DFT results

Within r²SCAN+D4, Sc₂I₂Br [C2/m] (remark: the crystal is unstable) is found to have a ΔE_rxn for decomposition yielding solid iodine of 1.93 eV per I atom.